LaYMnRh<sub>2</sub> in Imm2; PBEsol+DMFT; calculated bandgap 0.00 eV
CoPd<sub>2</sub>Ni<sub>2</sub> in I4mm; EAM (force field); C44 82.83 GPa; VRH Poisson's ratio 0.351; polycrystalline longitudinal sound velocity 4.764 km s⁻¹; S-wave velocity of the polycrystalline material 2.282 km s⁻¹; θ<sub>D</sub>^el 327.2 K
MgCN2 in R-3m, -1% biaxial strain in the (11-20) plane; HSE06+BSE; lowest direct exciton binding energy 1.287 eV; BSE refractive index at 589 nm 1.940
NbNiPt in Pma2; HISS; total magnetic moment per atom 0.44 μB/atom
HfFe<sub>4</sub>Al<sub>8</sub> in I4/mmm, under 2.5 GPa pressure; PET-OMat-S (machine-learned potential); volume per atom 13.8 A^3/atom
luzonite Cu<sub>3</sub>AsS<sub>4</sub>, under 1.5 GPa pressure; r²SCAN; length of lattice vector a 5.227 Å; c-axis length 10.41 Å; ρ 4.598 g/cm3; average distance from each atom to its closest neighbor 2.253 Å; shortest S–X distance (X in the first shell) 2.245 Å; longest S–X distance (X = first-shell neighbor) 2.284 Å [measured: Cu3AsS4 (famatinite, I-42m) at ambient pressure: a = 5.29, c = 10.465 Å; Cu3AsS4 (luzonite, I-42m) at ambient pressure: density = 4.478 g/cm³ (X-ray density)]
NaHg2GaS4 in I-42m, +0.75% biaxial strain in the (001) plane; HSE06; calculated E<sub>g</sub> (direct) 1.702 eV; harmonic average of the effective mass of holes over crystal directions 0.430 mₑ; E<sub>strain</sub> 0.332 meV/atom; average in-plane normal stress (+ tensile, − compressive) 0.324 GPa
Fe6BGe2 in P-62m; LDA; total magnetic moment per atom 1.31 μB/atom